| Formula | Symmetry | Theory | Result |
|---|---|---|---|
| Ag7Au5 | Pmm2 | DFT-r2SCAN | nearest-neighbour spacing d(Ag–Ag) 2.85 Å; first-neighbor distance r(Ag–Au) 2.88 Å |
| CsCdInTe3 | C2/c | r2SCAN+rVV10 | first-neighbor distance r(In–Te) 2.78 Å; first-neighbor distance r(Cd–Te) 2.81 Å; first-neighbor distance r(Cs–Te) 3.82 Å |
| VZn6 | Fm-3m | DFT-r2SCAN | first-neighbor distance r(V–Zn) 2.68 Å; nearest-neighbour spacing d(Zn–Zn) 2.68 Å |
| K3AcPu2O9 | C2 | r2SCAN+U | first-neighbor distance r(Pu–O) 1.93 Å; first-neighbor distance r(Ac–O) 2.37 Å; first-neighbor distance r(K–O) 2.81 Å |
| Ru3Rh5 | Pmm2 | DFT-r2SCAN | nearest-neighbour spacing d(Ru–Ru) 2.63 Å; first-neighbor distance r(Ru–Rh) 2.65 Å; nearest-neighbour spacing d(Rh–Rh) 2.66 Å |
| TiRuSi | Pnma | DFT-r2SCAN | first-neighbor distance r(Ru–Si) 2.38 Å; first-neighbor distance r(Ti–Si) 2.70 Å |
| La3Mg4 | I4/mmm | DFT-r2SCAN | nearest-neighbour spacing d(Mg–Mg) 3.11 Å; nearest-neighbour spacing d(La–La) 3.51 Å |
| SrLaGaS4 | P2_1/m | r2SCAN+rVV10 | first-neighbor distance r(Ga–S) 2.24 Å; first-neighbor distance r(La–S) 2.89 Å; first-neighbor distance r(Sr–S) 2.95 Å |
| C14H11ClN2OS | P-1 | r2SCAN+rVV10 | first-neighbor distance r(C–Cl) 1.74 Å |
| V6FePd | Pm-3 | DFT-r2SCAN | nearest-neighbour spacing d(V–V) 2.30 Å; first-neighbor distance r(V–Fe) 2.62 Å; first-neighbor distance r(V–Pd) 2.65 Å |
| Fe6Co2N | I4/mmm | DFT-r2SCAN | first-neighbor distance r(Fe–N) 1.82 Å; first-neighbor distance r(Fe–Co) 2.54 Å |
| Ba6Ag5Sn | Immm | DFT-r2SCAN | first-neighbor distance r(Ba–Ag) 3.54 Å; first-neighbor distance r(Ba–Sn) 3.57 Å |
| Sr4Cu3Au | Pmm2 | DFT-r2SCAN | nearest-neighbour spacing d(Cu–Cu) 2.51 Å; first-neighbor distance r(Cu–Au) 2.65 Å; first-neighbor distance r(Sr–Cu) 3.11 Å; first-neighbor distance r(Sr–Au) 3.24 Å |
| AcMo3(BO3)4 | R32 | r2SCAN+U | first-neighbor distance r(B–O) 1.36 Å; first-neighbor distance r(Mo–O) 2.09 Å; first-neighbor distance r(Ac–O) 2.53 Å |
| RbFeF3 | Cmmm | r2SCAN+U | first-neighbor distance r(Fe–F) 2.07 Å; first-neighbor distance r(Rb–F) 2.88 Å |
| Zr8MnGa2 | Immm | DFT-r2SCAN | first-neighbor distance r(Zr–Mn) 2.53 Å; nearest-neighbour spacing d(Zr–Zr) 2.99 Å; first-neighbor distance r(Zr–Ga) 3.00 Å |